Simulation summary

Task: estimate the r2SCAN+rVV10 result for the Rh(100)/1L-WS2 contact.
Answer: unrelaxed separation energy per unit area 1.690 J/m^2, sheet-to-surface distance 2.208 Å, work function Φ of the contact 5.203 eV and E_vac(with sheet) − E_vac(without sheet) -0.458 eV